Computed values

crystal, symmetry, system, functional, remark, result, lab value
Mg₄Sb₂O₉, P3̄c1, "vacant O site, Wyck. 6f, x/a = 0.29, y/b = 0, z/c = 0.25", DD-RSH-CAM, -, double acceptor level (-1/-2) below E_c 0.17 eV, -
BaIrGe, P4/nmm, -, r2SCAN+rVV10, -, volume per atom 28.1 Å³/atom, -
Bi₂AuRb₃, C2/c, -, r2SCAN+rVV10, -, electric field gradient (EFG) V_zz at gold nuclei -49.1 ×10²¹ V/m²; asymmetry parameter η of the Au EFG tensor 0.24; magnitude of the Au quadrupole coupling constant 650 MHz; highest Au NQR frequency 328 MHz, -
Ta2FeCoIr2Zn2, P-4m2, -, r2SCAN+SOC, -, m_orb(Fe) for M ∥ [110] 0.072 μB; Fe orbital moment for magnetization along the c axis 0.076 μB; Co orbital moment for magnetization along the c axis 0.049 μB, -
IrMgO₄, P2₁/c, -, r²SCAN, -, magnitude of the Ir quadrupole coupling constant 636 MHz; highest Ir NQR frequency 318 MHz, -
SnAu, Fddd, -, r²SCAN, -, electric field gradient (EFG) V_zz at gold nuclei 10.8 ×10²¹ V/m²; asymmetry parameter η of the Au EFG tensor 0.17; magnitude of the Au quadrupole coupling constant 143 MHz; highest Au NQR frequency 71.6 MHz, -
tetragonal TaP(001)/monoclinic HfZrO₄(001) [ferroelectric hafnia (100)] stack, -, -, r2SCAN+rVV10, -, interface dipole (ID) -0.14 eV, -
LaSc2Mg, Immm, -, r²SCAN, -, Θ_CW -15 K, -
SnZnO₃, R3̄c, p-type transport, HSE06+SOC, -, thermopower at 900 K for a doping level of 1e+18 cm⁻³ 856 μV K⁻¹; thermopower at 900 K for a doping level of 1e+19 cm⁻³ 658 μV K⁻¹; thermopower at 900 K for a doping level of 1e+20 cm⁻³ 460 μV K⁻¹; thermopower at 900 K for a doping level of 1e+21 cm⁻³ 264 μV K⁻¹, -
Sn₂Ga₃PtCa₃, P6̄2m, -, r²SCAN, -, electric field gradient (EFG) V_zz at platinum nuclei -1.99 ×10²¹ V/m²; asymmetry parameter η of the Pt EFG tensor 0.00, -
Ge, -, Cr substitutional, HSE06, further charges may be stable, acceptor level (0/-1) above E_v 0.26 eV; acceptor level (0/-1) below E_c 0.50 eV, "Ge (Fd-3m): defect level above the valence band 0.12 eV (for Cr, 300 K, acceptor)"
Fe4CuAl5, P4/mmm, -, r2SCAN+SOC, -, anisotropy constant K 0.38 MJ/m³; magnetic anisotropy energy (MAE) 0.073 meV per magnetic atom, -
Ag₃Li₄RbF₁₂, Im3̄, -, HSE06, -, largest unsigned sphere-projected magnetic moment among silver sites 0.47 μB, -
Rb2C2O4, Pbam, holes, HSE06+SOC, "The holes are so heavy that they may hop rather than move in bands, which the calculation assumes", thermopower at 600 K for a doping level of 1e+18 cm⁻³ 810 μV K⁻¹; thermopower at 600 K for a doping level of 1e+19 cm⁻³ 612 μV K⁻¹; thermopower at 600 K for a doping level of 1e+20 cm⁻³ 413 μV K⁻¹; thermopower at 600 K for a doping level of 1e+21 cm⁻³ 213 μV K⁻¹, -
Ag₂GeO₃, P2₁2₁2₁, substitutional Sb impurity at the Ge site, r2SCAN with HSE06 band edges, -, donor level (+1/0) above E_v 1.23 eV; donor level (+1/0) below E_c 0.08 eV, -
SnPt₂Ca, P6₃/mmc, -, r²SCAN, -, electric field gradient (EFG) V_zz at platinum nuclei -6.34 ×10²¹ V/m²; asymmetry parameter η of the Pt EFG tensor 0.00, -
MnCaKBr₆, P3̄1c, -, HSE06, -, largest unsigned sphere-projected magnetic moment among manganese sites 4.18 μB, -
Ce₃NaK₄S₈, R3̄m, -, HSE06, -, largest unsigned sphere-projected magnetic moment among cerium sites 0.99 μB, -
ZrFeCoP2, I-4m2, -, r²SCAN, -, highest magnon speed 26 km s⁻¹, -
SnHgCa, P6₃/mmc, -, r²SCAN, -, magnitude of the Hg quadrupole coupling constant 344 MHz; highest Hg NQR frequency 172 MHz, -
In₅Mn₂Zr₄, P2/m, -, r²SCAN, -, Curie temperature 233 K; magnetic transition temperature (MFA) 962 K; Θ_CW 962 K; spin wave stiffness parameter D_sw 265 meV Å²; exchange stiffness 2.2 pJ/m, -
Y3Au, Pnma, 197Au Mössbauer spectrum, r²SCAN, -, quadrupolar splitting for Au 3.17 mm/s; electric field gradient (EFG) V_zz at gold nuclei 29.3 ×10²¹ V/m²; asymmetry parameter η of the Au EFG tensor 0.36, -
scheelite-type BaWO4, I41/a, "F on O's site, in the growth that favours it most", r2SCAN with HSE06 band edges, -, E_form (E_F at midgap) 0.52 eV, -
NpSr₂K₃Se₆, C2/m, -, r2SCAN+rVV10, -, mean Bader effective charge Q_B of K 0.80 e; mean Bader effective charge Q_B of Sr 1.50 e; mean Bader effective charge Q_B of Np 1.92 e; mean Bader effective charge Q_B of Se -1.22 e, -
rock-salt PaN(111) deposited on 4H SiC(0001)A, -, -, r2SCAN+rVV10 with HSE06 band edges, this method failed a lab check: a barrier's change between two metals on one substrate, φ_Bn 1.77 eV; φ_Bp 1.37 eV, -
Ni₃Mn₂P, R3̄m, -, r2SCAN+SOC, -, Mn orbital moment for magnetization along the c axis 0.011 μB; m_L(Mn) with spins along the a direction 0.011 μB, -
tetragonal TaAs(001)/sillenite Bi₁₂GeO₂₀(100) stack, -, -, r2SCAN+rVV10, -, interface dipole (ID) -0.05 eV, -
K3Eu(PO4)2, P21/m, at 300 K, r²SCAN, -, median mean free path (MFP) of heat-conducting phonons 6.8 nm; τ_median of heat-conducting phonons 2.7 ps, -
CdS, R3m, -, r2SCAN+rVV10, -, square root of the c-axis mean-square displacement (MSD) of Cd at 298 K 0.144 Å; rms displacement of Cd perpendicular to c at 298 K 0.136 Å; square root of the c-axis mean-square displacement (MSD) of S at 298 K 0.128 Å; rms displacement of S perpendicular to c at 298 K 0.123 Å, -
Cu2SiSeS2, Imm2, Si on Cu's site, HSE06, further charges may be stable, transition level (+3/+1) above E_v 0.00 eV; transition level (+3/+1) below E_c 1.26 eV; transition level (+1/-1) above E_v 1.03 eV; transition level (+1/-1) below E_c 0.24 eV, -
Cu₁₅Mn₂Sr₂, R3̄m, -, r2SCAN+SOC, -, Mn orbital moment for magnetization along the c axis 0.009 μB; m_L(Mn) with spins along the a direction 0.009 μB, -
Ga₃Ir, Imm2, 193Ir Mössbauer resonance, r²SCAN, -, quadrupolar splitting for Ir 2.81 mm/s; electric field gradient (EFG) V_zz at iridium nuclei 17.5 ×10²¹ V/m²; asymmetry parameter η of the Ir EFG tensor 0.51, -